formula & symmetry & functional & remark & calculated bandgap [eV] \\
\hline
monoclinic Hg1 O8 Re2 Sr1 & C2/m & HSE06 & - & 3.33 \\
CsCl-type TmCd & Pm-3m & r²SCAN & 4f levels left out & 0.00 \\
tetragonal Ba2 F2 Te2 Zn1 & P$\bar{4}$m2 & HSE06 & - & 2.39 \\
tetragonal Ba1 Co2 P2 & I4/mmm & r²SCAN & - & 0.00 \\
orthorhombic Mn1 Mo1 N4 Sr2 & Pmmn & HSE06 & - & 1.73 \\
rhombohedral Ni2 Sc1 Sn2 Zr1 & R3m & r²SCAN & - & 0.00 \\
C9H15NO & P21 & HSE06 & - & 6.41 \\
orthorhombic Au2 Ni1 Pd6 & Fmmm & HSE06 & - & 0.00 \\
RbSO4F & P-1 & r²SCAN & - & 3.53 \\
tetragonal Ga2 Rh1 Ru1 & P4/mmm & r²SCAN & - & 0.00 \\
cubic Ag3 Hf1 In1 Te4 & P$\bar{4}$3m & HSE06 & - & 2.07 \\
trigonal Ag1 F6 Na1 Ru1 & P$\bar{3}$1c & HSE06 & - & 2.07 \\
hexagonal Cu2 Ge1 La2 Sn1 & P$\bar{6}$m2 & HSE06 & - & 0.00 \\
hexagonal Cl3 Fr1 Ni1 & P6$_{3}$/mmc & HSE06 & - & 4.47 \\
Ca2Au3P & Pmm2 & r²SCAN & - & 0.00 \\
trigonal As1 Ca1 O6 Sb1 & P$\bar{3}$1c & HSE06 & - & 5.09 \\
AuPS2 & Pm & HSE06 & - & 1.44 \\
monoclinic Ca$_{2}$Ta$_{2}$O$_{7}$ (calcium pyrotantalate) & C2/m & HSE06 & - & 6.28 \\
SrGa2Br6 & R3 & HSE06 & - & 4.19 \\
MoCrNi14 & P4/mmm & r²SCAN & - & 0.00 \\
tetragonal Ac1 Ag1 O1 Se1 & P4/nmm & r²SCAN & - & 1.47 \\
triclinic Fe2 O6 Sn1 Tl1 & P1 & HSE06 & - & 0.24 \\
monoclinic Cl12 Sn5 Sr1 & C2/m & r²SCAN+rVV10 & - & 2.22 \\
rhombohedral Mg1 Ni4 O8 & R$\bar{3}$m & HSE06 & - & 2.43 \\